## Mn2VPO7 (space group Cm, monoclinic)
HSE03 results
remark: doubtful: it includes the strain energy of another functional's geometry
energy of mixing from Mn2V2O7 and Mn2P2O7 in the C2/m structure: -7.385 meV/atom